{"compound": "melt-quenched amorphous Al2O3–HfO2–SrO (37.9 mol% Al2O3, 55.2 mol% HfO2, 6.9 mol% SrO)", "method": "r2SCAN+rVV10", "remark": "a learned potential made the glass; this method failed its lab check; its conductivities tend to be low", "AF thermal conductivity at 600 K [W/(m K)]": 1.09}
{"compound": "melt-quenched amorphous Al2O3–HfO2–SiO2 (42.9 mol% Al2O3, 28.6 mol% HfO2, 28.6 mol% SiO2)", "method": "r²SCAN", "remark": "a learned potential made the glass", "static dielectric constant": 9.339}
{"compound": "melt-quenched amorphous In40O60", "system": "interstitial N (N_i), mean over sites, Fermi level at the valence band's top, against N2 molecules", "method": "HSE06", "remark": "this method failed its lab check; a learned potential made the glass", "defect formation energy (q = +1) [eV]": 1.13, "defect formation energy (q = 0) [eV]": 3.57, "defect formation energy (q = -1) [eV]": 6.20, "defect formation energy (q = -2) [eV]": 9.08, "defect formation energy (q = -3) [eV]": 11.41}
{"compound": "melt-quenched amorphous Ge14Te73Se13 (at.%)", "method": "r2SCAN+rVV10", "remark": "a learned potential made the glass", "harmonic c_V at 100 K [J g⁻¹ K⁻¹]": 0.177, "harmonic c_V at 150 K [J g⁻¹ K⁻¹]": 0.197, "harmonic c_V at 200 K [J g⁻¹ K⁻¹]": 0.206, "harmonic c_V at 250 K [J g⁻¹ K⁻¹]": 0.211, "harmonic c_V at 300 K [J g⁻¹ K⁻¹]": 0.213, "harmonic c_V at 400 K [J g⁻¹ K⁻¹]": 0.216}
{"compound": "amorphous Hf53Al47 oxide", "method": "r²SCAN", "remark": "a learned potential made the glass", "static dielectric constant": 15.006}
{"compound": "melt-quenched amorphous Sb20Te80", "method": "r2SCAN+rVV10", "remark": "a learned potential made the glass; this method failed its lab check; its conductivities tend to be low", "AF thermal conductivity at 600 K [W/(m K)]": 0.163}
{"compound": "melt-quenched amorphous Ta2O5–Bi2O3–TiO2–HfO2 (47.2 mol% Ta2O5, 15.4 mol% Bi2O3, 26 mol% TiO2, 11.4 mol% HfO2)", "method": "r2SCAN+rVV10", "remark": "a learned potential made the glass", "harmonic c_V at 100 K [J g⁻¹ K⁻¹]": 0.134, "harmonic c_V at 150 K [J g⁻¹ K⁻¹]": 0.193, "harmonic c_V at 200 K [J g⁻¹ K⁻¹]": 0.239, "harmonic c_V at 250 K [J g⁻¹ K⁻¹]": 0.274, "harmonic c_V at 300 K [J g⁻¹ K⁻¹]": 0.300, "harmonic c_V at 400 K [J g⁻¹ K⁻¹]": 0.334}
{"compound": "melt-quenched amorphous SnO2–ZnO–WO3 (52 mol% SnO2, 32 mol% ZnO, 16 mol% WO3)", "method": "r2SCAN+rVV10", "remark": "a learned potential made the glass", "average Z*(O) [e]": -2.02, "average Z*(Sn) [e]": 4.11, "average Z*(W) [e]": 5.22, "average Z*(Zn) [e]": 2.28}